Compound  Space group  Case  Method  Remark  Result
orthorhombic Ba$_{3}$Al$_{2}$GeSi  Imm2  -  GGA-PBEsol  -  density of states within about 0.2 eV of the Fermi level 0.552 states/eV per atom; shear modulus (Hill average) 21.30 GPa; Young's modulus (Hill average) 53.32 GPa; Poisson's ratio (Hill average) 0.252; longitudinal speed of sound in a polycrystal 3.815 km/s; transverse speed of sound in a polycrystal 2.198 km/s
rhombohedral TiTaZnC  R3m  -  r2SCAN+SOC  -  density of states within about 0.2 eV of the Fermi level 0.575 states/eV per atom; mean Fermi velocity 3.356 10⁵ m/s
TaIr  -  (101) film, about 11 Å thick ({210} on the underlying cubic axes), with Pd for the outermost Ir  mBEEF  -  density of states within about 0.2 eV of the Fermi level 0.835 states/eV per atom
monoclinic FeIr$_{2}$Ni$_{8}$  C2/m  (110) surface, t$_{film}$ = 6.8 Å  vdW-DF  -  density of states within about 0.2 eV of the Fermi level 1.487 states/eV per atom; spin polarisation near the Fermi level -29.59 %; largest spin moment on one atom 2.874 μB
monoclinic Hf$_{2}$TiN$_{2}$  C2/m  -  GGA-PBEsol  -  density of states within about 0.2 eV of the Fermi level 0.439 states/eV per atom; shear modulus (Hill average) 127.1 GPa; Young's modulus (Hill average) 319.2 GPa; Poisson's ratio (Hill average) 0.256; longitudinal speed of sound in a polycrystal 5.877 km/s; transverse speed of sound in a polycrystal 3.366 km/s
Sc$_{2}$Se  -  (100) slab, around 7 angstroms thick, outermost scandium swapped out for lutetium  GGA-PBEsol  -  density of states within about 0.2 eV of the Fermi level 1.006 states/eV per atom
tetragonal Ni$_{5}$Cu$_{4}$  I4/mmm  -  HSE  doubtful: the run may have ended in a false, metastable or unconverged electronic or spin state  density of states within about 0.2 eV of the Fermi level 0.369 states/eV per atom; spin polarisation near the Fermi level -43.41 %; largest spin moment on one atom 0.945 μB
Pd$_{2}$AuIn$_{2}$  -  (100) slab, ~11 Å thick, indexed on the ordered crystal's axes  GGA-PBEsol  -  density of states within about 0.2 eV of the Fermi level 0.371 states/eV per atom
Ta3Ge2  P4/mbm  (100) surface, 13.6 Å film  WC  -  density of states within about 0.2 eV of the Fermi level 0.511 states/eV per atom
orthorhombic Ti$_{6}$CO$_{2}$  Pnnm  (001) surface, t$_{film}$ = 4.4 Å  HSE  -  density of states within about 0.2 eV of the Fermi level 0.473 states/eV per atom
ZrAuAl2  Cmcm  (001) surface, 13.4 Å film  HSE  -  density of states within about 0.2 eV of the Fermi level 0.561 states/eV per atom
MoPAs  C2/m  -  LDA  -  density of states within about 0.2 eV of the Fermi level 0.272 states/eV per atom
Ru5RhPt2  P3m1  -  HSE  -  density of states within about 0.2 eV of the Fermi level 0.803 states/eV per atom
tetragonal La$_{5}$YAg$_{4}$  P4/mmm  (110) surface, t$_{film}$ = 10.6 Å  HISS  -  density of states within about 0.2 eV of the Fermi level 0.888 states/eV per atom
tetragonal Ba$_{4}$Mg$_{3}$Ag  P4/mmm  (110) surface, t$_{film}$ = 8.9 Å  r²SCAN  -  density of states within about 0.2 eV of the Fermi level 1.098 states/eV per atom
kotulskite (palladium monotelluride)  P6$_{3}$/mmc  (10$\bar{1}$0) surface, t$_{film}$ = 7.2 Å  HSE  doubtful  density of states within about 0.2 eV of the Fermi level 0.346 states/eV per atom